RPBE//rev-vdW-DF2 predicts that the surface reaction MoO(C2H4)F3_ads → MoOF3_ads + C2H4_ads over Mo(110) (remark: this method puts whole depositions too far uphill) has a reaction energy (each species adsorbed separately) of -0.77 eV. RPBE//r2SCAN+rVV10 gives the reaction MoO2Cl2 → MoOCl2* + O* on (0001) surface of ruthenium with all fcc hollow sites occupied by hydrogen atoms (cell footprint 1.01 nm²) (remark: not checked against measurements) a reaction energy (from the separated reactants to the adsorbed products, with the surface annealed) of 1.85 eV.